DFT results

## tetragonal ScTi14FeC15H (space group No. 119), (001)-oriented surface
PBEsol results
surface energy: 1.9 J m⁻²

## tetragonal Hg2SnSiAs4 (space group No. 82), (100)-oriented surface
r2SCAN+rVV10 results
surface energy: 0.7 J m⁻²

## orthorhombic Pd6Se (space group No. 62), (101)-oriented surface
r2SCAN results
surface energy: 1.1 J m⁻²

## monoclinic ordered Mg0.25Zn0.75O (space group No. 8), (11-1)-oriented surface
r2SCAN results
surface energy: 1.2 J m⁻²

## orthorhombic La2O3 (space group No. 60), (001)-oriented surface
r2SCAN results
surface energy: 0.9 J m⁻²

## GaSe (space group Pnnm), (100) surface
r2SCAN+rVV10 results
remark: perhaps lowered by a distortion
surface energy: 0.4 J m⁻²

## cubic La3AlO (space group No. 221), (110)-oriented surface
r2SCAN+rVV10 results
surface energy: 1.3 J m⁻²

## beta-LiAsSe2, (310)-oriented surface
r2SCAN results
surface energy: 0.2 J m⁻²